Simulation summary

HSE06 gives the C–N complex (C_Si–N_Si) in Si (silicon) (charge 0, spin 1/2, about C3v symmetry, nucleus: Si with 4 Si at 2.35 to 2.38 Å, 3.38 Å from the atom with the most spin, mean of 3 alike) (remark: sensitive to the k-mesh) a net spin within the atom's Voronoi cell of 0.049 electrons, a s contribution to the site's PAW-sphere spin magnetisation of 0.004 electrons, a net p-electron spin within the atom's projector augmented-wave sphere of 0.021 electrons and a d contribution to the site's PAW-sphere spin magnetisation of 0.001 electrons.

DD-PBE0 on HSE06 geometries gives a C dopant on an O site in α-quartz silica (charge +1, spin 1/2, about C1 symmetry, nucleus: Si with 3 O at 1.61 to 1.64 Å and 1 C at 1.85 Å, 1.85 Å from the atom with the most spin) (remark: this charge is never the stable one) a net spin within the atom's Voronoi cell of 0.024 electrons.

DD-PBE0 on HSE06 geometries gives a Cu interstitial defect in m-hafnium oxide (charge 0, spin 1/2, about C1 symmetry, nucleus: Cu with 4 O at 1.95 to 2.37 Å and 4 Hf at 2.57 to 2.74 Å, part of the defect and with the most spin) (remark: this charge is never the stable one) a net spin within the atom's Voronoi cell of 0.262 electrons.

r2SCAN on HSE06 geometries gives the vacancy–H complex (Va_Si–Hᵢ) in 3C-silicon carbide [F-43m] (3C polytype, charge -1, spin 1, about C3v symmetry, nucleus: Si with 4 C at 1.88 to 1.89 Å, 4.65 Å from the atom with the most spin, mean of 6 alike) a net spin within the atom's Voronoi cell of 0.004 electrons.